At the GLLB-SC level, KSrCO3F (P-6m2, #187) (+1% isotropic strain within the (0001) plane) shows a mean electron mass of 0.65 m_e.